Relaxed structures from a DFT study of the aqueous oxidation of the Si-Ge bond of Si(OH)3-GeH3 (a cluster model of SiGe) by ClO⁻; 3 further explicit waters, one-step oxidation

They can include metastable forms and fragments. Learned potentials proposed many of the starting structures.

The reactants' complex (1 Cl, 1 Ge, 12 H, 7 O and 1 Si atoms, charge -1, singlet), relaxed in B3LYP-D4 in a continuum of water:
22
pbc="F F F"
O 1.001 1.744 1.65
Si -0.52 1.155 1.457
O -1.487 1.992 2.506
O -0.7 -0.392 1.938
Ge -1.193 1.418 -0.823
O -0.085 -2.193 0.217
Cl 0.107 -3.698 0.985
O 2.193 -1.46 -0.884
O -2.269 -2.304 -1.336
O 2.751 1.114 -0.276
H 1.67 1.527 0.942
H -1.419 2.959 2.506
H -0.45 -1.13 1.278
H -2.624 0.883 -1.063
H -1.181 2.902 -1.255
H -0.255 0.655 -1.782
H 2.086 -1.596 -1.838
H 1.321 -1.755 -0.478
H -2.58 -1.388 -1.384
H -1.456 -2.26 -0.76
H 2.555 1.647 -1.061
H 2.539 0.178 -0.539

The products' complex (1 Cl, 1 Ge, 12 H, 7 O and 1 Si atoms, charge -1, singlet), relaxed in B3LYP-D4 in a continuum of water:
22
pbc="F F F"
O 2.474 0.329 -0.672
Si 1.032 0.561 -1.404
O 1.291 0.769 -3.011
O 0.291 1.942 -0.952
Ge -1.595 -1.199 -1.65
O 0.097 -0.749 -1.109
Cl 2.48 0.418 2.421
O 0.287 -1.714 1.538
O -0.176 2.008 1.687
O -1.91 -0.129 2.072
H 2.513 0.338 0.318
H 1.656 0.03 -3.518
H 0.074 2.026 0.019
H -1.81 -2.587 -1.039
H -1.577 -1.206 -3.184
H -2.541 -0.137 -1.071
H 0.993 -1.139 1.91
H 0.293 -1.493 0.581
H 0.655 1.597 2.017
H -0.86 1.314 1.844
H -1.179 -0.776 1.907
H -2.486 -0.205 1.296
